Calculated properties

rev-vdW-DF2 gives Si(nPr)Cl3 adsorbed on bare θ-TaN(0001), ending in Ta (molecular adsorption, coverage 1.12 nm⁻²) (remark: the surface is metastable, as it has a lower form; at best metastable, as a reacted form is lower in r2SCAN+rVV10) a shortest bond from adsorbate Cl to surface Ta of 2.68 Å.
r2SCAN+rVV10 predicts that Cl2 adsorbed on bare Ta(110) (coverage 0.81 per nm², reacted: split into 2 × Cl (on Ta), 1 Cl-Cl bond opened) has a shortest bond from adsorbate Cl to surface Ta of 2.55 Å.